Computed values

α-cristobalite SiO2(101) with 4.9 single silanols per nm², surface O atom (bonded to Si, and to S of the adsorbate; 1.2 Å below the adsorbate-free surface's top heavy atom) beside adsorbed atomic S, coverage 0.61 per nm² | r2SCAN+rVV10 (remark: at best metastable, as a reacted form is lower; a bond of the surface opens) | oxygen–silicon bond length 1.63 Å | oxygen–sulfur bond distance to the adsorbate 1.67 Å